DFT results

Cu2ZrBr6 (R-3), (11-26) surface | band alignment (HSE06, as a correction to r²SCAN+rVV10) | HSE06 minimum band offset relative to rutile TiO2: -1.36 eV | ΔEc vs rutile TiO2 (HSE06, most stable face): 0.52 eV | hole barrier height from rutile TiO2 (HSE06): -1.36 eV